Within HSE06, interstitial Si near the interface of HfO2/SiO2 on Si(001) (2.6 Å into the amorphous SiO2 from interface 1, the upper (001) face of Si against SiO2, bonded to 2 O at charge +2, bonded to 1 O + 2 Si at charge -2) (remark: one site in one model; the defect moves or rebonds away from this site) is found to have a net spin moment (charge state -2) of 0.00 μB, a length of the Si atom's shortest bond, to O (charge state -2) of 1.718 Å and an intrinsic atomic orbital (IAO) charge of the Si atom (charge state -2) of -0.09 e.
the polar Pca2₁ phase of HfO2 with 6.25 cat.% Y and compensating vacancies on 1.56% of O sites ((001) thin film, in-plane biaxial strain -1%, one Hf30Y2O63 quasirandom supercell, homogeneous ferroelectric switching with the path passing through the tetragonal polymorph) was studied in r²SCAN+rVV10 (remark: this method missed its lab check; real films switch at far lower fields), where its intrinsic coercive field from the path's steepest slope (forward) equals 15.0 MV/cm and its intrinsic coercive field from the path's steepest slope (backward) equals 13.0 MV/cm.
Hf on Ge's site next to a vacancy of Ge in alpha-quartz GeO2 (P3121) (charge -1, spin 1/2, about C1 symmetry, nucleus: Ge with 4 O at 1.73 to 1.85 Å, 2.73 Å from the atom with the most spin) was studied in DD-PBE0 on HSE06 geometries, where its quadrupole coupling eQVzz/h of ⁷³Ge equals -31.9 MHz and its net spin on the atom (in its Voronoi cell) equals -0.002 electrons.
The band of the C-C stretch of CH3 bonded to C (mixed with the rock of CH3 bonded to C; the higher in wavenumber of 2 such; one mode per cell) at the reacting site before the step O-Hf(NEtMe)(OH)2* + H2O → O-Hf(OH)3* + HNEtMe (earlier: Hf(NEtMe)4 binds at O-H and loses NEtMe as HNEtMe, then H2O replaces the grafted group's NEtMe with OH, releasing HNEtMe (twice)) on α-cristobalite SiO2(101) with 4.9 single silanols per nm² (1.6 nm² cell) was studied in r²SCAN+rVV10 (remark: not checked against measurements), where its infrared intensity (per cell, field normal to the surface) equals 0.0 km/mol.
A Zn(Ti) center in rutile TiO2 was studied in r²SCAN with HSE06 band edges (remark: such peaks were too low in GaN), where its emission peak if radiative (electron capture at charge +1) equals 1.49 eV.
The band of the Si-B stretch of BH2 bonded to Ge and Si (one mode per cell) at the reacting site after the step BH3(g) → BH2* + H* (at the two atoms of one dimer (bare Si and bare Ge)) on otherwise H-covered Si(001)-2×1 (2.4 nm² cell) was studied in PBEsol (remark: not checked against measurements; other bonds also changed, which the equation doesn't show; the product may have lower forms), where its infrared intensity (per cell, field normal to the surface) equals 1.6 km/mol.
Within r2SCAN, an O atom (bonded to 1 In, 1 Ga and 2 Zn; 2.87 Å from the defect) at interstitial H (charge -1; as H on metal; nearest metals In at 1.9 Å, In at 2.1 Å, Zn at 2.7 Å, Zn at 2.9 Å and In at 3.1 Å) in amorphous In-Ga-Zn oxide (In:Ga:Zn = 5:1:6) (remark: not checked against measurements; a learned potential made the glass; usually not the lowest form at this charge; without the cell's charged background, about 0.2 eV higher per unit of positive charge; with the core hole its sign may differ) is found to have an initial-state O 1s binding-energy shift (relative to its element's mean in the defect-free film) of 0.64 eV and an initial-state O 1s binding-energy shift (relative to the same atom without the defect) of -0.07 eV.
Within r2SCAN, Sc/P co-substituted Pca2₁ Hf0.5Zr0.5O2 (Sc on 9.38% of cation sites, P on 9.38% of cation sites) (zero external stress, single Hf13Zr13Sc3P3O64 SQS cell, concerted ferroelectric switching by O migration across the cation layers via Pbcm) (remark: not checked against measurements) is found to have a switching barrier of 149.9 meV per formula unit, an energy of the reversed state relative to the start, with the dopants left in place of -1.2 meV per formula unit and a spontaneous polarization (half the charge switched along c) of 83.0 μC/cm².